formula	system	method	remark	thermodynamic transition level ε(+2/0) relative to the 4H-SiC valence band maximum [eV]
O_i near the SiO₂/4H-SiC(11-20) interface	amorphous SiO₂ layer, 0.0 Å away from interface 1, bonded to 3 silicon atom(s) when the charge is +2 and 2 when it is -2	TASK	one site in one model; includes a wider rearrangement of the stack; the defect moves or rebonds away from this site; its depth differs with its charge; the same calculation in HSE06 missed its lab check	1.08